Simulation summary

r²SCAN+rVV10 predicts that antipolar orthorhombic (Pbca) HfO2 with La on 12.5% of the cation sites and compensating vacancies on 3.12% of the O sites (clamped to the polar phase's (111) plane at +2% biaxial strain, in its own lowest orientation, one quasi-random Hf28La4O62 cell) has an average Bader charge of La of 2.15 e, an average Bader charge of Hf of 2.72 e and an average Bader charge of O of -1.37 e.
r²SCAN+rVV10 gives P21/c ZrO2 co-doped with 3.12% La on the cation sublattice and 1.56% H on the anion sublattice (cell and ions relaxed to zero stress, single Zr31LaO63H SQS cell) an average Bader charge of La of 2.12 e, an average Bader charge of Zr of 2.68 e, an average Bader charge of O of -1.34 e and an average Bader charge of H of -0.62 e.